monoclinic ZrO2 (space group P21/c), As on O's site, charge 0, spin 1/2, on the O site with 3 Zr at a mean 2.09 Å, about C1 symmetry, nucleus: O with 3 Zr at 2.03 to 2.29 Å, 2.62 Å from the atom with the most spin; HSE06 hybrid DFT (remark: this charge is never the stable one); p-orbital spin population in the atom's PAW sphere 0.058 electrons
sinoite (disilicon dinitride oxide), N-site vacancy (V_N), charge +2, spin 1/2, about C1 symmetry, nucleus: O with 2 Si at 1.59 to 1.65 Å, 1.59 Å from the atom with the most spin; HSE06 hybrid DFT (remark: this charge is never the stable one); p-orbital spin population in the atom's PAW sphere 0.034 electrons
BN (boron nitride) (space group F-43m), nitrogen–boron divacancy (V_N–V_B), charge +2, spin 1, about C3v symmetry, nucleus: N with 4 B at 1.56 to 1.58 Å, 2.47 Å from the atom with the most spin, mean of 6 alike; HSE06 hybrid DFT; p-orbital spin population in the atom's PAW sphere 0.027 electrons
α-quartz SiO2 (space group P3221), Ga on Si's site next to N on O's site, charge -1, spin 1/2, about C1 symmetry, nucleus: O with 2 Si at 1.60 to 1.62 Å, 2.68 Å from the atom with the most spin; HSE06 hybrid DFT; p-orbital spin population in the atom's PAW sphere 0.005 electrons
rutile germanium oxide, H-vacancy pair (H_i–V_Ge), charge -2, spin 1/2, about Cs symmetry, nucleus: O with 2 Ge at 1.91 to 1.92 Å, with the most spin; HSE06 hybrid DFT; p-orbital spin population in the atom's PAW sphere 0.715 electrons
ZnO (zinc(II) oxide), N interstitial (N_i), charge +1, spin 1, about Cs symmetry, nucleus: O with 4 Zn at 1.92 to 1.98 Å, 2.95 Å from the atom with the most spin, mean of 2 alike; HSE06 hybrid DFT; p-orbital spin population in the atom's PAW sphere 0.019 electrons
baddeleyite-type hafnium dioxide, Au interstitial (Au_i), charge 0, spin 1/2, about C1 symmetry, nucleus: O with 3 Hf at 2.03 to 2.16 Å, 2.71 Å from the atom with the most spin; HSE06 hybrid DFT (remark: this charge is never the stable one); p-orbital spin population in the atom's PAW sphere 0.040 electrons
ZrSiO4 (space group I41/amd), vacancy of Si, charge -3, spin 1/2, about Cs symmetry, nucleus: O with 2 Zr at 2.06 to 2.15 Å and 1 O at 2.23 Å, with the most spin; HSE06 hybrid DFT (remark: this charge is never the stable one); p-orbital spin population in the atom's PAW sphere 0.711 electrons
β-trisilicon tetranitride, Y substitutional on Si (Y_Si), charge +1, spin 1, about Cs symmetry, nucleus: N with 2 Si at 1.78 Å, with the most spin; HSE06 hybrid DFT; p-orbital spin population in the atom's PAW sphere 1.008 electrons
InGaZnO4 (indium gallium zinc oxide) (space group P2/m), Re substitutional on Ga (Re_Ga), Ga and Zn ordered in rows, charge +3, spin 1/2, about Cs symmetry, nucleus: O with 1 Re at 1.81 Å and 2 Zn at 2.11 to 2.12 Å, 1.81 Å from the atom with the most spin; HSE06 hybrid DFT; p-orbital spin population in the atom's PAW sphere 0.083 electrons
beta-carborundum, vacancy-N pair (V_C–N_C), 3C polytype, charge 0, spin 1/2, about Cs symmetry, nucleus: N with 3 Si at 1.79 to 1.80 Å, part of the defect, 3.63 Å from the atom with the most spin; HSE06 hybrid DFT; p-orbital spin population in the atom's PAW sphere -0.004 electrons
alpha-aluminium oxide, vacancy-Cl pair (V_O–Cl_O), charge 0, spin 1/2, about C1 symmetry, nucleus: O with 3 Al at 1.78 to 1.86 Å, 2.56 Å from the atom with the most spin; HSE06 hybrid DFT; p-orbital spin population in the atom's PAW sphere 0.035 electrons
beta-gallia (space group C2/m), vacancy-Ti pair (V_Ga–Ti_Ga), charge 0, spin 1, on the Ga site with 4 O at a mean 1.84 Å and the Ga site with 4 O at a mean 1.84 Å, about C2h symmetry, nucleus: O with 4 Ga at 1.88 to 2.10 Å, 2.74 Å from the atom with the most spin, mean of 4 alike; HSE06 hybrid DFT; p-orbital spin population in the atom's PAW sphere 0.021 electrons
ordered Hf0.5Zr0.5O2 (space group Pc), oxygen–hafnium divacancy (V_O–V_Hf), polar orthorhombic phase, Hf and Zr in alternate (001) planes, charge -3, spin 1/2, on the O site with 2 Hf and 1 Zr at a mean 2.11 Å, about C1 symmetry, nucleus: O with 2 Hf at 2.11 to 2.24 Å and 2 Zr at 2.13 to 2.28 Å, 2.28 Å from the atom with the most spin; HSE06 hybrid DFT; p-orbital spin population in the atom's PAW sphere 0.006 electrons
wurtzite AlN (space group P63mc), vacancy of N, charge +2, spin 1/2, about C3v symmetry, nucleus: N with 4 Al at 1.84 to 1.91 Å, 1.84 Å from the atom with the most spin, mean of 3 alike; HSE06 hybrid DFT; p-orbital spin population in the atom's PAW sphere 0.021 electrons
GaN (gallium(III) nitride), Co interstitial (Co_i), charge +1, spin 1, about C3v symmetry, nucleus: N with 4 Ga at 1.94 to 2.06 Å and 1 Co at 2.13 Å, 2.13 Å from the atom with the most spin, mean of 3 alike; HSE06 hybrid DFT; p-orbital spin population in the atom's PAW sphere 0.005 electrons
MgO (magnesia), B substitutional on Mg (B_Mg), charge 0, spin 1/2, about C3v symmetry, nucleus: O with 6 Mg at 2.04 to 2.13 Å, 4.18 Å from the atom with the most spin, mean of 6 alike; HSE06 hybrid DFT; p-orbital spin population in the atom's PAW sphere 0.001 electrons